Computed values

r2SCAN+rVV10 gives a Pm-3n Nb3Ge(100)/P-3m1 Ge2Sb2Te5(0001) junction, lattice match 2 a shortest distance across of 2.74 Å and an interface dipole of -0.874 eV.
r2SCAN+rVV10 predicts that a Pm-3m RbAu(110)/I-42d CuGaSe2(110) junction has a work of separation of 0.994 J/m², a shortest distance across of 2.44 Å and an interface dipole of -2.34 eV.
r2SCAN+rVV10 with HSE06 band edges gives the R-3 ZnPtF6(01-12)/P4_2/mnm MgF2(110) interface a valence offset (film less substrate) of 1.40 eV and a conduction offset (film less substrate) of -3.97 eV.
r2SCAN+rVV10 with HSE06 band edges gives Mg(OH)2 on MoSi2N4 (remark: this method failed a lab check: barrier for holes) a hole barrier from the lower sheet into the upper of -0.368 eV.
r2SCAN+rVV10 with HSE06 band edges predicts that Cmcm ScGe2(010) on R-3m Ba3V2O8(01-12) (remark: this method failed a lab check: a barrier's change between two metals on one substrate) has an electron barrier of 0.543 eV and a hole barrier of 4.80 eV.
r2SCAN+rVV10 with HSE06 band edges gives the Pnma SnS(100)/Pnnm InS(010) interface, lattice match 2 a valence offset (film less substrate) of 1.62 eV and a conduction offset (film less substrate) of 0.958 eV.
r2SCAN+rVV10 with HSE06 band edges gives a bilayer with LaOBr on top of SnS2 an electron barrier from the lower sheet into the upper of 2.56 eV.
r2SCAN+rVV10 with HSE06 band edges predicts that the F-43m InSb(110)/P4mm PbTiO3(100) interface has a valence offset (film less substrate) of 1.56 eV and a conduction offset (film less substrate) of -1.21 eV.
r2SCAN+rVV10 gives P-6m2 WN(0001) on R-3m Sr3V2O8(0001) a shortest distance across of 2.13 Å and an interface dipole of 4.72 eV.
r2SCAN+rVV10 with HSE06 band edges predicts that the Pnnm PtO2(110)/Fd-3m Si(100) interface, lattice match 3 has a valence offset (film less substrate) of -0.965 eV and a conduction offset (film less substrate) of 0.0329 eV.
r2SCAN+rVV10 gives a P4_2/mnm IrO2(101)/P6/mmm NbB2(11-20) junction, lattice match 3 a work of separation of 3.47 J/m², a shortest distance across of 1.42 Å and a contact potential of 0.629 eV.
r2SCAN+rVV10 predicts that I4/mmm Pa(101) on Fm-3m TiC(100) has a work of separation of 3.42 J/m², a shortest distance across of 2.42 Å and a contact potential of -1.03 eV.